With rev-vdW-DF2, we obtain for TaMoTe4 (Amm2, No. 38) a mean atomic volume of 26 Å^3/atom. With rev-vdW-DF2, we obtain for ordered WVSe1.5Te2.5 (P3m1, No. 156) a near-Fermi-level density of states (DOS, window half-width ≈ 0.4 eV) of 0.367 states/eV per atom, a spin polarization P close to the Fermi level of -19.10 % and a largest on-site spin moment of 0.815 μ_B.